Formula  Space group  System  Method  Theoretical band gap [eV]
Au5Ag  Cmmm  +1% uniaxial strain along [010], other dimensions held  DFT-r2SCAN  0.00